First-principles data

Compound	System	Theory	Remark	NQCC C_Q for ¹⁷O [MHz]
amorphous InGaZnO4 quenched at 270 K/ps	O atom (bonded to 1 In, 1 Ga and 1 Zn at 1.83 to 2.18 Å), defect-free, quenched sample 7	HSE06 on r²SCAN geometries	such values missed their lab check; a learned potential made the glass	-3.84
amorphous In-Ga mixed oxide with a molar In-to-Ga ratio of 3:1	O atom (bonded to 2 In and 1 Ga at 1.85 to 2.21 Å), defect-free, quenched sample 4	r²SCAN with semicore states	such values missed their lab check; a learned potential made the glass	4.89